With PBEsol, we obtain for LaEr2Tl (P4/mmm) a V/N of 30.3 Å^3/atom.
Calculations on LiScCuAl (F-43m) with MACE-MPA-0 (machine-learned potential) (remark: without LO-TO splitting) yield a highest-frequency Γ mode without LO–TO splitting of 397 cm^-1.
Calculations on ZnCd₄Mg₂Se₇ (R3m, no. 160) with PBEsol yield a lowest zone-center optical phonon frequency (negative if imaginary) of 20.06 cm^-1, an average lattice thermal conductivity at 300 K of 4.634 W/m·K, a phonon thermal conductivity κ_ph in the plane normal to c at 300 K of 5.009 W/m·K, a c-axis phonon thermal conductivity κ_ph at T = 300 K of 3.884 W/m·K and an average lattice thermal conductivity of the isotopically pure crystal at 300 K of 4.748 W/m·K.
With PBEsol, we obtain for AuK₂Br₂Cl₂ (Cmmm, no. 65) a V/N of 30.8 Å^3/atom.
With HSE06, we obtain for LaBr2I (Cmcm) (remark: doubtful: it relaxed to a cell whose proportions differ from the given one's by over 8%) a CBM effective mass of 1.31 mₑ.
With WC, we obtain for Cs2PbCl3I (I4mm) a computed bandgap of 2.47 eV.
With PBEsol+D3(BJ), we obtain for ordered BiOBr₀.₅I₀.₅ (P4mm, no. 99) (remark: doubtful: it relaxed to a cell whose proportions differ from the given one's by over 8%) a lowest zone-center optical phonon frequency (negative if imaginary) of 69.28 cm^-1.
Calculations on GaAuNi₂ (Cmmm, no. 65) with LAK (remark: doubtful: it includes the strain energy of another functional's geometry) yield a heat of formation of -0.04 eV atom⁻¹.
With HSE06, we obtain for VTiGe₂Si₂ (F222, no. 22) (constrained to the TiNbGe₂Si₂ lattice) a computed bandgap of 0.00 eV.
Calculations on LuYKF₇ (Amm2, no. 38) with HSE06+BSE (remark: doubtful) yield an E_b (lowest direct exciton) of 3.859 eV, an optical gap (lowest bright exciton) of 5.324 eV and an index of refraction n at a wavelength of 589 nm accounting for electron-hole attraction of 1.528.
Calculations on Ag₂RbFrTe₂ (C2/m, no. 12) with r2SCAN yield a V/N of 36.8 Å^3/atom.
Calculations on ordered Sn₀.₅Si₀.₅As (I4̄2d, no. 122) with LDA yield a heat of formation of 0.14 eV atom⁻¹.
Calculations on TiZrMgO₅ (Cmc2₁, no. 36) with HISS yield a computed lowest direct bandgap of 5.919 eV.
Calculations on Ag₄NaCl₅ (I4/mmm, no. 139) (uniaxial [001] strain of +0.75%) with r2SCAN yield a strain energy E_s of 0.162 meV per atom and an axial stress under uniaxial loading (tensile positive) of 0.321 GPa.
Calculations on Ta₄Sr₂PbBa₅O₁₈ (P6̄, no. 174) with r2SCAN yield a hole effective mass (harmonic mean over directions) of 5.680 mₑ and a highest Gamma-point phonon wavenumber of the calculated cell of 817.7 cm^-1.
Calculations on Be₂CdS₂Se (Imm2, no. 44) with PBEsol (remark: doubtful) yield a hole effective mass (harmonic mean over directions) of 0.741 mₑ.
Calculations on Al₆P₅As (P4̄m2, no. 115) (uniaxial [001] strain of -0.8%) with PBEsol (remark: without LO-TO splitting) yield a highest-frequency Γ mode without LO–TO splitting of 471 cm^-1.
Calculations on GaFeMn₂ (F4̄3m, no. 216) with PBEsol (remark: doubtful) yield an electronic DOS in a window of about ±0.2 eV centered on the Fermi energy of 0.972 states/eV per atom, a mean magnitude of the group velocity on the Fermi surface of 1.333 10⁵ m/s, a spin polarization near the Fermi level of 88.63 %, a Hill-averaged shear modulus G_H of 72.98 GPa, an aggregate Young's modulus Y (VRH) of 193.6 GPa and an elastic stiffness constant C11 of 224.6 GPa.
Calculations on AuAgBaTe₂ (Cmme, no. 67) with PBEsol yield a lowest zone-center optical phonon frequency (negative if imaginary) of -44.16 cm^-1.
Calculations on NbAlSrBaO₆ (F4̄3m, no. 216) with vdW-DF3-opt1 yield a Hill-averaged shear modulus G_H of 110.5 GPa, an aggregate Young's modulus Y (VRH) of 274.4 GPa, a highest Gamma-point phonon wavenumber of the calculated cell of 794.7 cm^-1, a Hill-averaged Poisson ratio of 0.241, a longitudinal wave speed c_L in a polycrystal of 7.350 km/s and a speed of sound (shear waves, polycrystal) of 4.294 km/s.
With r2SCAN, we obtain for ordered Hg₀.₄Cd₀.₆S₀.₈Se₀.₂ (R3m, no. 160) (constrained to the Hg₂Zn₃S₄Se lattice) a lowest zone-center optical phonon frequency (negative if imaginary) of -26.32 cm^-1.
Calculations on ZnPd₂Sr (R3̄m, no. 166) with HSE06 yield a V/N of 22.0 Å^3/atom.
Calculations on CuMg₃S₃Se (Cm, no. 8) with LDA yield an electronic DOS in a window of about ±0.2 eV centered on the Fermi energy of 0.482 states/eV per atom.
Calculations on Au₃MnS₄ (I4̄2m, no. 121) with WC yield a computed bandgap of 0.00 eV.